First-principles data

- Lu3SnB [No. 221]: r²SCAN total magnetic moment per atom 0.00 μB per atom
- Mn2FeMoO6 [No. 146]: r²SCAN density 5.51 g/cm³, atomization energy per atom 5.30 eV/atom
- Cs2PbPdBr6 [No. 225]: r²SCAN+rVV10 density 5.16 g/cm³, decomposition energy (negative if stable) 33 meV/atom, atomization energy per atom 3.07 eV/atom
- Li3CrF6 [No. 118]: r²SCAN+U (remark: the magnetic order is undecided) total magnetic moment per atom 0.30 μB per atom
- Co4H [Ibam]: r²SCAN total magnetic moment per atom 1.40 μB per atom
- Mn2Fe2Cu [No. 129]: r²SCAN density 7.45 g/cm³, atomization energy per atom 3.90 eV/atom, electronic DOS g(E_F) 0.58 per eV per atom
- GaF3 [No. 148]: DD-r²SCANH with spin-orbit coupling minimum direct energy gap less the fundamental gap with the dielectric-dependent hybrid DD-r²SCANH 0.05 eV
- Li2PbGeS4 [No. 121]: HSE06 formation energy -0.90 eV/atom
- RbFeMoF6 [No. 119]: r²SCAN+U formation energy -2.78 eV/atom
- Ba3Si2B6O16 [No. 2]: DD-r²SCANH with spin-orbit coupling calculated band gap 9.00 eV
- Li3Mg2Ti2B2 [No. 187]: r²SCAN shear elastic modulus 29 GPa, Young's modulus 73 GPa
- FeF4 [No. 148]: r²SCAN+U formation energy -2.06 eV/atom